Computed values

We ran DD-PBE0 on HSE06 geometries on Sc on the Si site (Sc_Si) in 4H-SiC (P63mc, no. 186) (4H host, nearly Cs-symmetric S = 1/2 center at the silicon k site, net charge 0) and found that its sum of C atomic spin populations is 0.87 electrons, its sum of Sc atomic spin populations is 0.10 electrons and its sum of Si atomic spin populations is 0.03 electrons.